Computed values

* O vacancy near the interface of SiO2 on polar 4H-SiC surfaces, 2.6 Å into a-SiO2 from interface 1, SiO2/4H-SiC(0001) (Si face), 2 Si neighbors: TASK (remark: one site in one model; a metastable level in HSE06; the carrier is trapped on other atoms nearby; not converged with the cell's size; the same calculation in HSE06 missed its lab check) +2/+1 trap level above the valence band edge of 4H-SiC 0.70 eV